DFT results

Compound; Space group; Functional; Energy of Co²⁺'s ⁴T1(F) band [eV]; Energy of Co²⁺'s ⁴T1(P) band [eV]
Mg2SnSiP4; #82; NEVPT2; 1.016; 2.43
MgSnP2; I-42d; NEVPT2; 0.964; 2.40